crystal  symmetry  case  method  remark  result
Gd$_{3}$InO  Pm-3m, #221  -  DFT (PBEsol)  -  formation energy from the elements -1.52 eV/atom
CuPtCo$_{2}$O$_{4}$  P2/c, #13  superlattice period 2 + 2  SevenNet-l3i5 (machine-learned potential)  -  Voigt–Reuss–Hill shear modulus 38.37 GPa; Hill-averaged Young's modulus 101.8 GPa; Poisson's ratio (Voigt–Reuss–Hill average) 0.327; polycrystalline longitudinal sound velocity 4.229 km s⁻¹; transverse sound velocity v$_{t}$ of the polycrystalline aggregate 2.145 km s⁻¹; θ$_{D}$ from the mean sound velocity 322.2 K
LaPrS$_{2}$Cl$_{2}$  P4mm, #99  superlattice period 1 + 1  PET-OMat-S (machine-learned potential)  -  average volume per atom 23.6 Å³ per atom
MgMnSe$_{2}$  P4/mmm, #123  superlattice period 3 + 3  DFT (PBEsol)  not the ground state  average volume per atom 19.5 Å³ per atom
potassium gold(III) chloride  C2/c, #15  -  LAK  doubtful  effective mass of electrons 7.76 m0
Ga$_{2}$TeSe  -  ultrathin sheet, 2L, θ = 0°, Se-over-hollow registry  r2SCAN meta-GGA  doubtful  E$_{vac}$ − E$_{CBM}$ 3.66 eV
CaRu$_{2}$SiGe  I4mm, #107  -  DFT-LDA  doubtful: it includes the strain energy of another functional's geometry  formation energy from the elements -0.62 eV/atom
TiV$_{3}$  P4/nmm, #129  -  PET-MAD-S 1.6 (machine-learned potential)  -  formation energy from the elements 0.03 eV/atom
Ti$_{2}$Nb$_{2}$MoCo$_{3}$  P4/mmm, #123  superlattice period 4 + 4  DFT (PBEsol)  -  net spin moment 0.24 μB/atom
rhenium ditelluride  P6$_{3}$/mmc, #194  -  r²SCAN+rVV10  -  computed band gap 0.00 eV
HfZrIn$_{6}$  P4/nmm, #129  superlattice period 2 + 2  r2SCAN meta-GGA  -  formation energy from the elements -0.24 eV/atom
Zr$_{2}$Sn$_{2}$S$_{4}$Se$_{3}$Te  P3m1, #156  superlattice period 2 + 2  OFR2  -  density of electronic states g(E) within roughly 0.4 eV on either side of the Fermi level 0.187 states/eV per atom
Ga$_{2}$AsSb  R-3m, #166  -  HSE06 hybrid DFT  -  formation energy from the elements 0.00 eV/atom
NbCo4Cu  F-43m  -  WC  -  density of electronic states g(E) within roughly 0.4 eV on either side of the Fermi level 1.270 states/eV per atom; spin polarisation near the Fermi level -44.71 %; max. atomic spin moment m$_{s}$ 0.732 Bohr magnetons
Pd$_{2}$Pt$_{2}$NiCu$_{3}$  P4/mmm, #123  superlattice period 2 + 2  HSE06 hybrid DFT  -  density of electronic states g(E) within roughly 0.4 eV on either side of the Fermi level 0.377 states/eV per atom; spin polarisation near the Fermi level -17.65 %; max. atomic spin moment m$_{s}$ 1.347 Bohr magnetons
Sr$_{2}$H$_{2}$O$_{2}$ClBr  P3m1, #156  -  MACE-MPA-0 (machine-learned potential)  -  formation energy from the elements -2.23 eV/atom